| Formula | System | Functional | Remark | Result |
|---|---|---|---|---|
| amorphous MoO3 with 4.1 OH per nm² (a model of molybdenum's native oxide) | reaction [C5H4N]H* + MoO2Cl2 → [C5H4N]MoO2Cl* + HCl at a full inhibitor layer of pyridine (bound by pyridine → C5H4N* + H*; 2.0 per nm²), 1.46 nm² cell | r²SCAN+rVV10 | not checked against measurements; a structure isn't fully relaxed; one patch of a glass that a learned potential made | ΔE_rxn (separated reactants → separated products) -0.57 eV |
| bare W(110) | reaction WOCl4 → WOCl4* (between the inhibitors) at a full inhibitor layer of butanethiol (bound by BuSH → C4H9S* + ½ H2; 6.1 per nm²), less one molecule per cell,, 1.48 nm² cell | rev-vdW-DF2//r²SCAN+rVV10 | not checked against measurements; the inhibitors move aside, over an unknown barrier; the reference layer relaxed to a lower form | ΔE_rxn (separated reactants → adsorbed products) -2.45 eV |
| bare ruthenium(0001) | reaction Hf(NMe2)4 → C8H23HfN4* + H* (by C-H scission; Hf(NMe2)4 = tetrakis(dimethylamido)hafnium) at a full inhibitor layer of (dimethylamino)dimethyl(octyl)silane (bound by SiMe2(nOct)(NMe2) → SiC12H28N* + ½ H2; 1.9 per nm²), less one molecule per cell,, in-plane cell area 1.57 nm² | optB88-vdW//r²SCAN+rVV10 | not checked against measurements; the inhibitors move aside, over an unknown barrier; the reference layer relaxed to a lower form | ΔE_rxn (separated reactants → adsorbed products) -0.77 eV |
| amorphous WO3 with 4.1 OH per nm² (a model of tungsten's native oxide), carrying the product of O-H* + Ru(cymene)(chd) → O-Ru(chd)(cymene·H)* | reaction Ru(chd)(cymene·H)* + H2 → RuH(chd)* + cymene·H2 (with further changes of bonds), in-plane cell area 1.46 nm² | r²SCAN+rVV10 | not checked against measurements; one patch of a glass that a learned potential made; other bonds change too | ΔE_rxn (separated reactants → adsorbed products) -0.38 eV; ΔE_rxn (separated reactants → separated products) 1.24 eV; by-product desorption energy 1.63 eV |
| a-HfO2 with a surface OH coverage of 6.7 per nm² | reaction O-[C2H6ClSi]* + HfCl4 → O-HfCl3* + [C2H6ClSi]Cl at a full inhibitor layer of dichlorodimethylsilane (bound by SiMe2Cl2 + H* → SiC2H6Cl* + HCl; 3.3 per nm²), in-plane cell area 1.19 nm² | ωB97M-V//r²SCAN+rVV10 | not checked against measurements; one patch of a glass that a learned potential made | ΔE_rxn (separated reactants → adsorbed products) -0.10 eV; ΔE_rxn (separated reactants → separated products) 0.58 eV |
| dried a-SiO2 substrate with strained Si exposed at the surface and free OH at 1.4 groups/nm² | reaction Hf(MeCp)2Me(OMe) → Hf(MeCp)2(OMe)* + Me* (opening one of the surface's Si-O bonds; Hf(MeCp)2Me(OMe) = methoxo(methyl)bis(methylcyclopentadienyl)hafnium), in-plane cell area 1.45 nm² | rev-vdW-DF2//r²SCAN+rVV10 | not checked against measurements; one patch of a glass that a learned potential made; the slab has a lower form | annealed-surface reaction energy, separated reactants to adsorbed products -3.22 eV |
| Cu(100), with half a layer of Cl in fourfold hollows (c(2×2)) | reaction MoO2Cl2 → MoOCl2* + O*, 1.01 nm² cell | r²SCAN+rVV10 | not checked against measurements | ΔE_rxn (separated reactants → adsorbed products) 1.37 eV |
| disordered RuO2 on Ru(0001) with an OH density of 3.8 nm⁻² (ruthenium native-oxide model) | reaction Ru(chd)(CO)3 → Ru(chd)(CO)2* + CO (Ru(chd)(CO)3 = tricarbonyl(1,3-cyclohexadiene)ruthenium), in-plane cell area 1.57 nm² | RPBE//r²SCAN+rVV10 | not checked against measurements; its electronic state is in doubt; one patch of a glass that a learned potential made; other bonds change too | ΔE_rxn (separated reactants → adsorbed products) 1.40 eV; ΔE_rxn (separated reactants → separated products) 1.37 eV; by-product desorption energy -0.03 eV |